{"compound": "AlCl on Mo(321)", "method": "detailed balance with unit sticking on RPBE//rev-vdW-DF2", "remark": "the same calculation in rev-vdW-DF2 missed its lab check on binding energies", "log10 of the desorption rate constant in s⁻¹ (200 °C)": -14.9, "log10 of the desorption rate constant in s⁻¹ (300 °C)": -9.5, "log10 of the desorption rate constant in s⁻¹ (400 °C)": -5.8}
{"compound": "Si-terminated MoSi2(10-11) slab (hexagonal bulk structure) with SiH3F adsorbed", "method": "detailed balance with unit sticking on r²SCAN+rVV10//rev-vdW-DF2", "remark": "the same calculation in rev-vdW-DF2 missed its lab check on binding energies", "log10 of the desorption rate constant in s⁻¹ (200 °C)": 12.4, "log10 of the desorption rate constant in s⁻¹ (300 °C)": 12.7, "log10 of the desorption rate constant in s⁻¹ (400 °C)": 12.8}